Computed values

r2SCAN+U predicts that MgCoCrO4 (Imma) has a ΔE_f of -2.19 eV atom⁻¹.